HSE06 hybrid DFT predicts that a (100)-oriented monoclinic Ag1 Al4 In1 Se8 surface (space group C2, no. 5) (terminated by Se over AlSe and AgInAl2Se4, from the bulk band edges) has an electron affinity (EA) of 4.70 eV.
HSE06 hybrid DFT gives a (101)-oriented orthorhombic Ba1 Mn1 Se3 Sr1 surface (space group Pnma, no. 62) (terminated by Sr over 2 Se and BaSe, from the bulk band edges) an electron affinity (EA) of 1.34 eV.
HSE06 hybrid DFT predicts that a (110)-oriented cubic F6 Ga1 Ta1 surface (space group Fm-3m, no. 225) (terminated by 2 F over GaTaF2, from the bulk band edges) has an electron affinity (EA) of 3.15 eV.
r2SCAN meta-GGA gives a (110)-oriented cubic Al1 As8 Ga7 surface (space group F-43m, no. 216) (terminated by Ga4As4 over Ga3AlAs4, from the bulk band edges) an electron affinity (EA) of 4.12 eV.
HSE06 hybrid DFT gives a (001)-oriented triclinic BaRe2O8·H2O surface (space group P-1, no. 2) (terminated by O over O, O and Re, from the bulk band edges) an electron affinity (EA) of 2.95 eV.
HSE06 hybrid DFT predicts that a (100)-oriented monoclinic Gd1 P5 surface (space group P21/m, no. 11) (terminated by half a plane of Gd over 3 P, 2 P, 2 P, 3 P, 2 Gd and 3 P, from the bulk band edges) has an electron affinity (EA) of 3.92 eV.
HSE06 hybrid DFT predicts that a (101)-oriented chalcopyrite AgAlSe2 surface (terminated by Ag over Se, from the bulk band edges) has an electron affinity (EA) of 3.85 eV.
HSE06 hybrid DFT predicts that a (010)-oriented orthorhombic Li1 Na3 O7 P2 surface (space group C2221, no. 20) (terminated by Li over half a plane of Na and 2 O, from the bulk band edges) has an electron affinity (EA) of -0.46 eV.
r2SCAN meta-GGA predicts that the (001) surface of Cu2SiSe3 (space group Cc) (ending in half a plane of Se over 2 Se, from the bulk band edges) has an electron affinity (EA) of 4.93 eV.
HSE06 hybrid DFT predicts that a (10-1)-oriented double perovskite Ca2MgWO6 surface (terminated by O over O, from the bulk band edges) has an electron affinity (EA) of 3.16 eV.
HSE06 hybrid DFT predicts that a (01-12)-oriented rhombohedral F6 Ni1 Sr1 surface (space group R-3m, no. 166) (terminated by F over 2 F, from the bulk band edges) has an electron affinity (EA) of 6.82 eV.
r2SCAN meta-GGA gives a (01-12)-oriented rhombohedral C3 N6 Sc2 surface (space group R-3c, no. 167) (terminated by N over C, from the bulk band edges) an electron affinity (EA) of 3.30 eV.
r²SCAN+rVV10 predicts that the (101) surface of K4OBr2 (space group I4/mmm) (ending in half a plane of K over Br, from the bulk band edges) has an electron affinity (EA) of 1.21 eV.
r2SCAN meta-GGA gives a (001)-oriented monoclinic Ca1 Mo1 O4 surface (space group C2/m, no. 12) (terminated by 2 O over Ca, from the bulk band edges) an electron affinity (EA) of 3.02 eV.
HSE06 hybrid DFT predicts that a (111)-oriented cubic Ni1 Sn1 Th1 surface (space group F-43m, no. 216) (terminated by Sn over Ni, from the bulk band edges) has an electron affinity (EA) of 4.09 eV.
r2SCAN meta-GGA gives a (110)-oriented monoclinic Al2 Ge2 O7 surface (space group C2/c, no. 15) (terminated by half a plane of Ge2O2 over O, from the bulk band edges) an electron affinity (EA) of 3.46 eV.